At the PBEsol, with the gap widened to HSE06's level, BN in P-6m2 (carriers: holes) shows an electronic dielectric constant with a scissor shift to the HSE06 band gap of 3.5 and an ε$_{static}$ (E$_{g}$ widened to the HSE06 value) of 4.8.
According to r2SCAN, PbGa$_{2}$Al$_{2}$O$_{7}$ in C2/c has an elastic shear modulus of 38 GPa and an elastic modulus of 102 GPa.
At the PBEsol level, the (310) surface of Ba4Sn3SbO12 in Im-3m shows a surface formation energy of 1.0 J m-2.
At the Boltzmann equation in PET-MAD, on a structure that the potential relaxed and DFT didn't level, Sn$_{3}$GeSi$_{4}$ in P$\bar{4}$3m (temperature: 300) shows an average phonon thermal conductivity at 300 K from Boltzmann transport with an ML potential of 48.46 W/(m·K), a MLIP-BTE lattice thermal conductivity κ$_{L}$ in the best-conducting direction at 300 K of 48.46 W/(m·K), a LTC in the most thermally resistive direction at 300 K from the phonon Boltzmann equation with MLIP force constants of 48.46 W/(m·K), a MLIP-based Boltzmann-transport lattice thermal conductivity anisotropy (highest/lowest direction) at 300 K of 1.00, an isotopically pure mean κ$_{L}$ at 300 K (MLIP, BTE) of 55.73 W/(m·K) and an average fractional linewidth Γ/ω at T = 300 K from the phonon BTE with an ML potential of 0.24 %.